{"formula": "Lu₃Cu₄Ge₄", "sg": "Immm, No. 71", "case": "r2SCAN structure, axes a < b < c", "xc": "hybrid DFT (HSE06)", "mean Fermi velocity [×10⁵ m/s]": 7.98}
{"formula": "LiMgPdSn", "sg": "F-43m, No. 216", "case": "r2SCAN structure", "xc": "hybrid DFT (HSE06)", "mean Fermi velocity [×10⁵ m/s]": 11.7}
{"formula": "SrAuIn", "sg": "Pnma, No. 62", "case": "r2SCAN structure, axes b < a < c", "xc": "DFT (r2SCAN)", "mean Fermi velocity [×10⁵ m/s]": 5.92}
{"formula": "δ-Ga", "sg": "R-3m, No. 166", "case": "r2SCAN structure", "xc": "DFT-PBEsol", "mean Fermi velocity [×10⁵ m/s]": 10.1}
{"formula": "Heusler ScPd₂In", "case": "r2SCAN structure", "xc": "LAK", "remark": "the lattice has imaginary phonons at 295 K in one or more functionals", "mean Fermi velocity [×10⁵ m/s]": 7.04}
{"formula": "PtIn", "sg": "C2/m, No. 12", "case": "r2SCAN structure, axes b < c < a", "xc": "LAK", "mean Fermi velocity [×10⁵ m/s]": 8.08}
{"formula": "AuCu3-type ScIn₃", "case": "r2SCAN structure", "xc": "DFT (r2SCAN)", "mean Fermi velocity [×10⁵ m/s]": 8.79}
{"formula": "Sn4P3", "sg": "R-3m", "case": "r2SCAN structure", "xc": "LAK", "mean Fermi velocity [×10⁵ m/s]": 9.23}
{"formula": "TiRe", "sg": "Pm-3m", "case": "r2SCAN structure", "xc": "DFT (r2SCAN)", "mean Fermi velocity [×10⁵ m/s]": 7.72}
{"formula": "YPtP", "sg": "P-6m2, No. 187", "case": "r2SCAN structure", "xc": "DFT-PBEsol", "mean Fermi velocity [×10⁵ m/s]": 6.20}
{"formula": "antiperovskite Ni₃InN", "case": "r2SCAN structure", "xc": "LAK", "mean Fermi velocity [×10⁵ m/s]": 4.14}
{"formula": "LaRh₂P₂", "sg": "P4/nmm, No. 129", "case": "r2SCAN structure", "xc": "hybrid DFT (HSE06)", "mean Fermi velocity [×10⁵ m/s]": 5.45}
{"formula": "LaNi2Sn2", "sg": "P4/nmm", "case": "r2SCAN structure", "xc": "LAK", "mean Fermi velocity [×10⁵ m/s]": 5.16}
{"formula": "HfCoP", "sg": "Pnma, No. 62", "case": "r2SCAN structure, axes b < a < c", "xc": "DFT-PBEsol", "mean Fermi velocity [×10⁵ m/s]": 2.56}
{"formula": "Ca3Ag8", "sg": "Im-3m", "case": "r2SCAN structure", "xc": "DFT (r2SCAN)", "mean Fermi velocity [×10⁵ m/s]": 5.86}
{"formula": "Sr3Ge2N2", "sg": "P21/m", "case": "r2SCAN structure, axes b < a < c", "xc": "r2SCAN + SOC", "mean Fermi velocity [×10⁵ m/s]": 5.47}
{"formula": "PtAg₃", "sg": "Pm-3m, No. 221", "case": "r2SCAN structure", "xc": "hybrid DFT (HSE06)", "mean Fermi velocity [×10⁵ m/s]": 12.7}
{"formula": "Ca₂MgPd₂", "sg": "Immm, No. 71", "case": "r2SCAN structure, axes a < b < c", "xc": "DFT-PBEsol", "mean Fermi velocity [×10⁵ m/s]": 7.26}
{"formula": "SrIn₂", "sg": "P6₃/mmc, No. 194", "case": "r2SCAN structure", "xc": "DFT-PBEsol", "mean Fermi velocity [×10⁵ m/s]": 5.70}
{"formula": "CuSe", "sg": "Cmcm, No. 63", "case": "r2SCAN structure, axes a < b < c", "xc": "hybrid DFT (HSE06)", "mean Fermi velocity [×10⁵ m/s]": 6.16}
{"formula": "WAlB MAB phase", "case": "r2SCAN structure, axes c < a < b", "xc": "LAK", "mean Fermi velocity [×10⁵ m/s]": 5.79}
{"formula": "La₇Rh₃", "sg": "P6₃mc, No. 186", "case": "r2SCAN structure", "xc": "LAK", "mean Fermi velocity [×10⁵ m/s]": 2.23}
{"formula": "FeB-type HfSi", "case": "r2SCAN structure, axes b < c < a", "xc": "hybrid DFT (HSE06)", "mean Fermi velocity [×10⁵ m/s]": 6.51}
{"formula": "ZrNi₂Si₂", "sg": "I4/mmm, No. 139", "case": "r2SCAN structure", "xc": "r2SCAN + SOC", "mean Fermi velocity [×10⁵ m/s]": 5.60}
{"formula": "Pd₅Ga₃", "sg": "Pbam, No. 55", "case": "r2SCAN structure, axes c < a < b", "xc": "DFT (r2SCAN)", "mean Fermi velocity [×10⁵ m/s]": 4.97}
{"formula": "Pt₅SiSb", "sg": "P4/mmm, No. 123", "case": "r2SCAN structure", "xc": "hybrid DFT (HSE06)", "mean Fermi velocity [×10⁵ m/s]": 5.86}
{"formula": "CrB4", "sg": "Immm", "case": "r2SCAN structure, axes a < b < c", "xc": "DFT-PBEsol", "remark": "the lattice has imaginary phonons at 295 K in one or more functionals", "mean Fermi velocity [×10⁵ m/s]": 4.70}
{"formula": "alpha-PtBi₂", "case": "r2SCAN structure, axes a < b < c", "xc": "r2SCAN + SOC", "remark": "without dispersion, so weakly bound layers or chains may lie too far apart", "mean Fermi velocity [×10⁵ m/s]": 3.63}
{"formula": "Zr5Ir3", "sg": "P63/mcm", "case": "r2SCAN structure", "xc": "r2SCAN + SOC", "mean Fermi velocity [×10⁵ m/s]": 2.38}
{"formula": "La2Cu2In", "sg": "P4/mbm", "case": "r2SCAN structure", "xc": "r2SCAN + SOC", "mean Fermi velocity [×10⁵ m/s]": 4.01}
{"formula": "ScRh₆P₄", "sg": "P-6, No. 174", "case": "r2SCAN structure", "xc": "r2SCAN + SOC", "mean Fermi velocity [×10⁵ m/s]": 2.61}
{"formula": "YNi4P2", "sg": "P42/mnm", "case": "r2SCAN structure", "xc": "r2SCAN + SOC", "mean Fermi velocity [×10⁵ m/s]": 2.39}